Simulation summary

At the r2SCAN+rVV10 level, monoclinic Hf$_{0.5}$Zr$_{0.5}$O$_2$, space group P21/c, with Y on 6.25% and Ta on 6.25% of cation sites (on a (001) polar-phase template at 0% epitaxial strain, in its own energetically favored orientation, one Hf$_{14}$Zr$_{14}$Y$_2$Ta$_2$O$_{64}$ quasirandom configuration) shows a mean Born effective charge of Y of 3.97 e, a mean Born effective charge of Hf of 5.18 e, a mean Born effective charge of Zr of 5.27 e, a mean Born effective charge of Ta of 6.26 e and a mean Born effective charge of O of -2.61 e.